First-principles data

Crystal; Symmetry; Functional; Result
tetragonal Bi2TbO4Br; #123; r2SCAN; "hole effective mass in the ab plane 1.1 mₑ; hole effective mass along the c axis 0.93 mₑ"
trigonal NpPtSrO6; #163; r2SCAN; "hole effective mass in the ab plane 2.1 mₑ; hole effective mass along the c axis 2.2 mₑ"
monoclinic TlNa3Cs2O4; #14; r2SCAN; "effective mass of holes at 5° to the c-axis 2.3 mₑ; hole effective mass at 5° from the normal to the bc plane 8.0 mₑ; hole effective mass along b 47 mₑ"
monoclinic MnNaCl4; #15; r2SCAN+U+rVV10; "hole effective mass along b 3.2 mₑ; effective mass of holes at 5° to the c-axis 4.5 mₑ; hole effective mass at 5° from the normal to the bc plane 31 mₑ"
CsRb2OCl; Amm2; r2SCAN+rVV10; "hole effective mass along the c axis 0.46 mₑ; effective hole mass parallel to a 17 mₑ"
C26H46Si2; P-1; r2SCAN+rVV10; "effective mass of holes at 3° to the c-axis 3.3 mₑ; hole effective mass mh* at 24° to the [1−10] axis 22 mₑ; hole effective mass mh* at 19° to the [110] axis 47 mₑ"
triclinic InHgF6; #2; r2SCAN; "hole effective mass mh* at 24° to the [1−1−1] axis 1.9 mₑ; hole effective mass mh* at 11° to the [110] axis 8.9 mₑ; hole effective mass mh* at 2° to the [1−11] axis 9.9 mₑ"
rhombohedral InAg2TlCl6; #146; r2SCAN+rVV10; "hole effective mass in the ab plane 2.1 mₑ; hole effective mass along the c axis 1.5 mₑ"
monoclinic IrLiCs3O4; #15; r2SCAN; "hole effective mass mh* at 18° to the [101] axis 26 mₑ; hole effective mass mh* at 13° to the [10−1] axis 46 mₑ"
monoclinic K3CaAs2O8; #12; r2SCAN; "hole effective mass along b 2.5 mₑ; hole mass 3° off the a-axis 2.6 mₑ; effective mass of holes at 3° to the ab-plane normal 30 mₑ"
orthorhombic MoNiCs2Se4; #70; r2SCAN+rVV10; "effective hole mass parallel to a 1.5 mₑ; hole effective mass along b 4.3 mₑ; hole effective mass along the c axis 29 mₑ"
monoclinic Se2S; #4; r2SCAN+rVV10; "effective mass of holes along c* 0.98 mₑ; hole effective mass along b 1.1 mₑ; effective hole mass parallel to a 1.3 mₑ"
monoclinic ThAg2Cs2S4; #12; r2SCAN+rVV10; "hole effective mass along b 0.48 mₑ; effective hole mass parallel to a 2.9 mₑ"
trigonal PdMn2Rb3Cl9; #164; r2SCAN+U+rVV10; hole effective mass in the ab plane 5.2 mₑ
monoclinic NpTh2N5; #15; r2SCAN; "hole effective mass along b 0.81 mₑ; hole mass 7° off the a-axis 1.6 mₑ; effective mass of holes at 7° to the ab-plane normal 6.8 mₑ"
trigonal ordered W0.25Mo0.75Te0.5Se1.5; #156; r2SCAN+rVV10; hole effective mass in the ab plane 0.64 mₑ